orthorhombic In3AsSb2 [Pmm2, orthorhombic] by GGA-PBEsol -> average volume per atom 32.4 Å3/atom
LaOs2B2 [Fddd] by r2SCAN+rVV10 -> average volume per atom 15.3 Å3/atom
cubic MgBa3Ge2 [Pn-3m, cubic] by DFT-LDA -> average volume per atom 36.2 Å3/atom
orthorhombic SnZn4AuCuLa2Ge [Amm2, orthorhombic] by r²SCAN -> average volume per atom 20.4 Å3/atom